{"compound": "In_P in the vicinity of the Al2O3/InP(001) (In-terminated) interface", "system": "4.7 Å into the InP from interface 2, the lower cation-terminated (001) face of InP against Al2O3, at a site bonded to 4 In", "method": "HSE", "remark": "one site in one model; includes a wider rearrangement of the stack; not converged with the cell's size; this method missed its lab check; includes rebonding", "vertical level above valence band of InP (charge +4 to +3) [eV]": 0.78, "relaxation energy after the vertical transition (charge +4 to +3) [eV]": 0.49, "vertical level above valence band of InP (charge +3 to +4) [eV]": -0.14, "relaxation energy after the vertical transition (charge +3 to +4) [eV]": 0.43, "mass-weighted displacement ΔQ between the charge states (+4/+3) [amu^½ Å]": 6.0}
{"compound": "interstitial hydrogen near the interface of a HfO2 layer on In-terminated InP(001)", "system": "1.3 Å into the InP from interface 2, the lower cation-terminated (001) face of InP against HfO2, bonded to 1 O at charge +1, bonded to 1 Hf + 1 In at charge -1", "method": "HSE", "remark": "one site in one model; a metastable level; its depth differs with its charge; this method missed its lab check; includes rebonding", "vertical level above valence band of InP (charge -1 to 0) [eV]": -0.17, "relaxation energy after the vertical transition (charge -1 to 0) [eV]": 0.93, "mass-weighted displacement ΔQ between the charge states (0/-1) [amu^½ Å]": 8.2}